Within DFT-r2SCAN, Cr4 Si3 [R-3] is found to have a maximum local magnetic moment of 2.42 Bohr magnetons, a μ_0M_s of 0.76 T and a spin polarization ratio at the Fermi energy (absolute value) of 68 %.

BaNiInO4 [R-3] was studied in r2SCAN+U, where its density equals 6.74 g/cm³ and its formation energy with respect to competing phases equals 43 meV per atom.

Within DFT-r2SCAN, Ga2 Li1 N4 V1 [Pmn21] is found to have a calculated band gap of 2.4 eV.

Fe1 Li1 N1 [Pmn21] was studied in DFT (LDA), where its bulk modulus B_0 equals 122 GPa.

N3 P1 Zn2 [P63mc] was studied in DFT-r2SCAN, where its density equals 5.39 g/cm³, its formation energy with respect to competing phases equals 51 meV per atom and its cohesive energy per atom equals 3.94 eV atom⁻¹.

Within PBEsol+DMFT at 600 K with U = 7 eV and a fixed double counting, In1 Ni4 Pd11 [I4/mmm] (u: 7.0, double counting: fixed, kelvin: 600) is found to have a spectral weight on magnetic ions normalised to the total at the poorer edge of the DMFT energy gap, assigned 0 if there is no gap or a broad band sets it of 0.00 %.

Within r2SCAN+U, C2 Ge3 Ni2 O12 [C2/m] is found to have a density of 4.58 g/cm³ and a formation energy with respect to competing phases of 177 meV per atom.

Ca1 S2 Sr1 [I41/amd] was studied in DFT-r2SCAN, where its rigidity modulus equals 38 GPa and its Young's modulus equals 94 GPa.